- InBi intermetallic (P4/nmm, #129), +2.25% shear, axes [100] and [001]: PET-OMat-S (machine-learned potential) energy relative to the unstrained cell 0.897 meV/atom, shear stress 0.401 GPa
- Pt2InF8 (C2/m), +2% biaxial strain in the (010) plane: r2SCAN+SOC volume 16 Å³ per atom